Calculated properties

compound & space group & system & functional & result \\
\hline
Nb2Ru & P-3m1 & (10-10) surface, 7.8 Å film & hybrid DFT (HSE06) & calculated energy band gap 0.00 eV \\
FeCuIr$_4$Al$_8$ & #47 & - & DFT-PBEsol & E$_{form}$ -0.59 eV/atom \\
BiAlO$_3$ & - & (001) surface slab, around 10 Å in thickness, indices relative to the ordered structure's axes & DFT (r2SCAN) & electron affinity 3.82 eV \\
Ti4Rh5Al & P4/mmm & - & AM05 & density of states N(E) averaged over approximately E$_F$ ± 0.2 eV 0.951 states/eV per atom \\